Computed values

Crystal & System & Functional & Remark & Result \\
\hline
the transition state of the gas-phase reaction HF + cyclo[NHSiH2NHSiH2] → NH2SiH2NHSiH2F & singlet path; second reactant: a molecular model of a silazane ring of two Si; surface modeled: silicon nitride & ωB97X-D3(BJ) & - & imaginary frequency magnitude 754 cm⁻¹; Hirshfeld fragment charge (first reactant) -0.11 e \\
transition state of the gas-phase reaction Hf(CH3)2Cp2 + SiH3OH → Hf(OSiH3)(CH3)Cp2 + CH4 & singlet path; second reactant: a molecular model of a lone silanol, in its smallest model; surface modeled: silica & ωB97X-D3(BJ) & - & imaginary frequency magnitude 476 cm⁻¹; internuclear distance R(Hf–H) of the additional bond between the two reactant fragments 2.22 Å; MBO(Hf–H) for the additional bond between reactants 1 and 2 0.13; Hirshfeld fragment charge (first reactant) 0.04 e \\
transition state of the gas-phase ligand metathesis of NbBr5 with AlH3 yielding NbHBr4 and AlH2Br & elementary reaction 2 of 2 in the spin-singlet route & ωB97X-D3(BJ) & - & imaginary frequency magnitude 149 cm⁻¹; internuclear distance R(Nb–Al) of the additional bond between the two reactant fragments 3.16 Å; MBO(Nb–Al) for the additional bond between reactants 1 and 2 0.23; internuclear distance R(Br–Al) of the additional bond between the two reactant fragments 2.87 Å; MBO(Br–Al) for the additional bond between reactants 1 and 2 0.22; Hirshfeld fragment charge (first reactant) 0.09 e \\
the transition state of the gas-phase reaction SiCl(CH3)3 + Si(NH2)4 → Si(CH3)3(NHSi(NH2)3) + HCl & singlet path, step 2 of 2; second reactant: a molecular model of an amino group; surface modeled: silicon nitride & ωB97X-D3(BJ) & - & imaginary frequency magnitude 321 cm⁻¹; Hirshfeld fragment charge (first reactant) -0.13 e \\
transition state of the gas-phase reaction Al(CH3)3 + Si(OH)3(Si(OH)3) → Al(Si(OH)3)(CH3)2 + Si(OH)3(CH3) & singlet path, step 1 of 2; second reactant: a molecular model of an oxygen vacancy, which is an Si-Si bond; surface modeled: silica & ωB97X-D3(BJ) & another of the model's groups binds in the highest saddle, which may lie too low & imaginary frequency magnitude 183 cm⁻¹; r(Al-O) for the shorter additional inter-reactant bond 1.95 Å; bond order (Mayer) of the shorter extra aluminum–oxygen bond joining the two reactants 0.54; Al–O bond length for the longer additional bond between the two reactants 2.03 Å; Mayer bond order of the longer additional Al-O bond between the two reactants 0.47; Hirshfeld fragment charge (first reactant) -0.21 e \\
the transition state of the gas-phase protolysis SiH2Cl2 + HCl → SiHCl3 + H2 & singlet path & ωB97X-D3(BJ) & - & imaginary frequency magnitude 922 cm⁻¹; internuclear distance R(Si–H) of the additional bond between the two reactant fragments 1.79 Å; MBO(Si–H) for the additional bond between reactants 1 and 2 0.21; Hirshfeld fragment charge (first reactant) 0.12 e \\
activated complex through which NH3 oxidatively adds to Pt(CH3)2 in the gas phase to yield PtH(CH3)2(NH2) & reaction path with spin multiplicity 1 & ωB97X-D3(BJ) & - & imaginary frequency magnitude 936 cm⁻¹; Hirshfeld fragment charge (first reactant) 0.05 e \\
saddle point for the gas-phase HfF4 + SiH4 → Hf(SiH3)F3 + HF silylation reaction & reaction path with spin multiplicity 1 & ωB97X-D3(BJ) & - & imaginary frequency magnitude 410 cm⁻¹; Hirshfeld fragment charge (first reactant) -0.05 e \\
transition state of the gas-phase oxidative addition Rh(acac)(cod) + H2 → RhH2(acac)(cod) & singlet path; acac: acetylacetonate, cod: 1,5-cyclooctadiene & ωB97X-D3(BJ) & - & imaginary frequency magnitude 856 cm⁻¹; Hirshfeld fragment charge (first reactant) 0.07 e \\
the transition state of the gas-phase oxidative addition Ir(acac)(CO)2 + CH3OH → IrH(CH3O)(acac)(CO)2 & singlet path; acac: acetylacetonate & ωB97X-D3(BJ) & - & imaginary frequency magnitude 1382 cm⁻¹; Hirshfeld fragment charge (first reactant) 0.08 e \\
activated complex in the gas-phase abstraction reaction of SiHCl3 with atomic hydrogen that yields SiCl3 and H2 & reaction path with spin multiplicity 2 & ωB97X-D3(BJ) & - & imaginary frequency magnitude 1088 cm⁻¹; Hirshfeld fragment charge (first reactant) 0.00 e; integrated spin density on the atoms of reactant 1 0.36 \\
transition state of the gas-phase reaction Hf(CH3O)(MeCp)2(CH3) + Si(OH)(NH2)3 → Hf(OSi(NH2)3)(CH3O)(MeCp)(CH3) + MeCpH & singlet path; second reactant: a molecular model of a silanol on nitride; surface modeled: silicon nitride; MeCpH: 1-methylcyclopentadiene & ωB97X-D3(BJ) & - & imaginary frequency magnitude 1189 cm⁻¹; Hirshfeld fragment charge (first reactant) 0.03 e \\
transition state for conversion of MoO2I2 and N2H4 into MoO2(NH2NH)I and HI by homogeneous vapor-phase protonolysis & elementary reaction 1 of 2 in the spin-singlet route & ωB97X-D3(BJ) & - & imaginary frequency magnitude 21 cm⁻¹; internuclear distance R(I–H) of the additional bond between the two reactant fragments 2.31 Å; MBO(I–H) for the additional bond between reactants 1 and 2 0.28; Hirshfeld fragment charge (first reactant) -0.38 e \\
transition state of the gas-phase reaction CoCp(CO) + SiH3OH → CoH(OSiH3)Cp(CO) & triplet path; second reactant: a molecular model of a lone silanol, in its smallest model; surface modeled: silica & ωB97X-D3(BJ) & - & imaginary frequency magnitude 938 cm⁻¹; Hirshfeld fragment charge (first reactant) 0.26 e; integrated spin density on the atoms of reactant 1 2.02 \\
the transition state of the gas-phase silylation WH2Cp2 + SiH4 → WH2(SiH3)Cp + CpH & triplet path & ωB97X-D3(BJ) & - & imaginary frequency magnitude 622 cm⁻¹; internuclear distance R(W–H) of the additional bond between the two reactant fragments 1.76 Å; MBO(W–H) for the additional bond between reactants 1 and 2 0.46; internuclear distance R(H–Si) of the additional bond between the two reactant fragments 2.01 Å; MBO(H–Si) for the additional bond between reactants 1 and 2 0.22; Hirshfeld fragment charge (first reactant) 0.14 e \\
transition state of the gas-phase ligand metathesis of SiH(CH3)3 with Si2H6 yielding SiH2(CH3)2 and CH3SiH2SiH3 & reaction path with spin multiplicity 1 & ωB97X-D3(BJ) & - & imaginary frequency magnitude 455 cm⁻¹; length of the additional Si–Si bond between the two reactants 2.59 Å; Mayer bond order for the extra Si-Si bond linking the two reactants 0.33; Hirshfeld fragment charge (first reactant) 0.12 e \\